Calculated properties

We ran LDA on an NbOI2-type monolayer of NbOI2 (at +4% biaxial strain, relaxed from a polar start) (remark: not checked against measurements) and found that its 2D stress along the M–O chain axis (+ = tension) is 3.85 N/m and its 2-dimensional stress along the halogen-bridged axis, positive when tensile is 2.66 N/m.